First-principles data

β-Si3N4 in P63/m, Si on N's site next to a vacancy of N, on the N site with 3 Si neighbours at a mean 1.73 Å and the N site with 3 Si neighbours at a mean 1.74 Å, net spin 0 μB at charge 0 and 1 μB at charge -1, in a metastable form at charge -1 | DD-r²SCAN (remark: one charge is never the lowest (negative U)) | transition level above valence band (0/-1): 4.30 eV | transition level below conduction band (0/-1): 2.65 eV
diamond-structure Ge (Fd-3m) in which Bi replaces 1.85% of the atoms (N_Bi = 8.1×10²⁰ cm⁻³), periodic array of neutral dopants, at the undoped r2SCAN lattice, conduction band edge taken at L | DFT (r2SCAN) (remark: the same calculation in HSE06 missed its lab check) | change from spin-orbit coupling in the optical effective mass (undoped host with as many electrons in rigid bands): 0.0 %
clean Mo(110), reaction Mo(PhEt)2 → C16H19Mo* + H* (by C-H scission; Mo(PhEt)2 = bis(ethylbenzene)molybdenum) at a full inhibitor layer of 3-hexyne (bound by hexyne → C6H9* + ½ H2; 3.3 per nm²), less one molecule per cell,, supercell area of 1.54 nm² | rev-vdW-DF2//r²SCAN+rVV10 (remark: not checked against measurements; a structure isn't fully relaxed) | transition-state energy (relative to the separated reactants): 0.11 eV | shift of the transition-state energy by the inhibitor (inhibited less uninhibited surface, each at its best site): 3.20 eV | reaction energy (from the separated reactants to the adsorbed products): -1.01 eV
Cu single atom on suspended monolayer h-BN with a single V_N defect, landing site when arriving from above | r²SCAN+rVV10 | Bader charge of Cu: -0.08 e | Hirshfeld moment of Cu: 0.00 μB | net spin moment: 0 μB | shortest Cu-B distance: 1.95 Å
amorphous Ga-Zn oxide (Ga:Zn = 1:1), Ga atom (bonded to 4 O; 3.86 Å from the defect) at interstitial H (charge -1; as a hydroxyl; nearest metals Ga at 2.4 Å, Zn at 2.4 Å, Zn at 2.7 Å, Zn at 3.1 Å and Zn at 3.2 Å) | DFT (r2SCAN) (remark: not checked against measurements; a learned potential made the glass; metals trap two of the electrons, and in HSE06 such forms are almost never as stable as charge +1; includes a lasting rearrangement of the glass; without the cell's charged background, about 0.2 eV higher per unit of positive charge; with the core hole its sign may differ) | initial-state Ga 1s binding-energy shift (relative to its element's mean in the defect-free film): -0.24 eV | initial-state Ga 1s binding-energy shift (relative to the same atom without the defect): -0.04 eV
osmium monosilicide in Pm-3m, exchange of a host Si atom with a neighboring Si vacancy, jump vector (1, 0, 0) in fractional coordinates, jump length 2.94 Å | RPBE + a wind-force scattering model (remark: the same calculation in r2SCAN missed its lab check; the scattering model may not suit this case; the calculated sign isn't robust; its sign is often wrong in transition metals) | electron-wind coefficient K, the wind's effective charge times the resistivity (negative if pushed along the electron flow) (current along the jump): -11 μΩ cm
interstitial C at the metastable form of the coincidence interface of Al-terminated θ-CuAl2(001) with N-terminated WC-type TaN(0001), solute coverage 1 atom per 1.08 nm², 3:15 coincidence cell, 15° rotation, TaN strained 0.1% and -3.7% | DFT (PBEsol) (remark: the same calculation in r2SCAN missed its lab check; an idealized interface, with no sites tried inside the TaN; the clean interface may be only metastable; a lower structure may exist; the fracture surfaces are metastable; a lower, rearranged form isn't counted; the conductor would break within itself first) | Rice-Wang change in the work of separation per solute atom (negative if embrittling) (solute on the TaN fracture surface): -0.09 eV
aluminum nitride, point defect As_N, charge state 0 | DFT (r2SCAN) (remark: such values missed their lab check) | initial-state N 1s binding-energy shift from the perfect crystal (mean over 3 atoms 3.2 Å from the defect's centre, the lower in value of 2 sorts there): -0.15 eV | initial-state N 1s binding-energy shift from the perfect crystal (mean over 7 atoms 3.2 Å from the defect's centre, the higher in value of 2 sorts there): -0.04 eV | initial-state N 1s binding-energy shift from the perfect crystal (one atom 4.9 Å from the defect's centre): 0.31 eV
Co⁻ formation from gaseous Co(NO) by electron attachment with loss of neutral NO | ωB97M-V//ωB97X-D3(BJ) (remark: not checked against measurements; the double hybrid and the other functionals disagree; a ground state's spin is unsure; spin-contaminated; lacks the spin-orbit correction) | thermochemical threshold energy at 0 K: 0.26 eV
m-hafnium oxide, point defect Zr_Hf, neutral, 1e20 defects/cm³, axes a < b < c | HSE06 (partly with r²SCAN force constants) + T-matrix and Boltzmann transport (remark: the same calculation in r2SCAN missed its lab check; the host's anharmonic force constants fit less well than usual) | lattice thermal conductivity at 300 K (along a): 13.0 W/(m K) | lattice thermal conductivity at 300 K (along b): 13.8 W/(m K) | lattice thermal conductivity at 300 K (perpendicular to a and b): 11.1 W/(m K)
a-Al2O3/a-InGa3Zn2O8 stack, added W atom (bonded to 5 O at 1.81 to 1.97 Å; 2.3 Å into the amorphous InGa3Zn2O8 from the interface) at W on Ga's site with added H (charge +3; spin moment 1 μB; 2.7 Å into the amorphous InGa3Zn2O8 from the interface) in a stack | hybrid DFT (HSE06) (remark: one small model of the interface; includes a wider rearrangement of the stack; a lower structure may be missing) | intrinsic-atomic-orbital (IAO) charge of W (ground state): 1.82 e
gas-phase dissociative ionization e⁻ + ZnEt2(NMe3) → ZnEt2 + NMe3⁺ + 2 e⁻ | r²SCAN-D4//ωB97X-D3(BJ) (remark: not checked against measurements) | thermochemical threshold energy at 0 K: 7.92 eV
reaction [Co(H2O)6]²⁺ + C5H5N ⇌ [Co(C5H5N)(H2O)5]²⁺ + H2O in aqueous solution, ligand, in any protonation state: pyridine | LC-ωPBE-D3(BJ)/SMD//B3LYP-D4 with no outer waters (remark: the same calculation in ωB97M-V/SMD missed its lab check; the method's mean absolute error on like measurements is 8.8 log units) | log10 of the binding constant at 25 °C: 3.1
c-CH(SiCl3)CHCHCHCH adsorbed on the Si-terminated h-MoSi2(10-11) surface | optB88-vdW//rev-vdW-DF2 (remark: the same calculation in rev-vdW-DF2 missed its lab check) | adsorption energy (negative if bound): -1.45 eV | formation energy (against HCl(g), SiH4(g), CH4(g) and H2(g)): 1.87 eV
amorphous In-Zn oxide (In:Zn = 1:1), O atom (bonded to 3 In and 1 Zn; 3.09 Å from the defect) at an O vacancy holding one H (charge +1; as H on metal; the missing O was bonded to 3 In and 1 Zn; nearest metals Zn at 2.0 Å, In at 2.2 Å, In at 2.2 Å, In at 2.7 Å and Zn at 3.3 Å) | DFT (r2SCAN) (remark: not checked against measurements; a learned potential made the glass; without the cell's charged background, about 0.2 eV higher per unit of positive charge; with the core hole its sign may differ) | initial-state O 1s binding-energy shift (relative to its element's mean in the defect-free film): 0.19 eV | initial-state O 1s binding-energy shift (relative to the same atom without the defect): -0.12 eV
gas-phase reaction Sb(OH)⁻ → Sb⁻ + OH | ωB97M-V//ωB97X-D3(BJ) (remark: not checked against measurements) | dissociation energy at 0 K: 3.07 eV